Computed values

Ti_6/ML-WSe2 (ML = monolayer), without surface reaction
functional: r2SCAN+rVV10
remark: this method missed its lab check; rests on an intact structure that is metastable against reacting with the surface; the program warned about an electronic state; the flat form isn't level
energy of the heaped or upright form less the flat-lying form: -1.31 eV

m-HfO2(-111)-supported Pd_3 cluster (bare support), without surface reaction
functional: rev-vdW-DF2
remark: the same calculation in r2SCAN+rVV10 missed its lab check
energy of the heaped or upright form less the flat-lying form: 0.09 eV